First-principles data

| compound | system | functional | remark | EB of occupied level 9 (numbered from the HOMO, degenerate levels grouped) [eV] | EB of occupied level 10 (numbered from the HOMO, degenerate levels grouped) [eV] | EB of occupied level 11 (numbered from the HOMO, degenerate levels grouped) [eV] |
|---|---|---|---|---|---|---|
| gaseous tBuBr | name: tert-butyl bromide | G0W0@ωB97X-D3(BJ)//ωB97X-D3(BJ) | not checked against measurements | 22.8 | 23.5 | 26.5 |
| gaseous SiEtCl | name: chloro(ethyl)silicon | G0W0@ωB97X-D3(BJ)//ωB97X-D3(BJ) | not checked against measurements | 20.8 | 24.4 | 25.1 |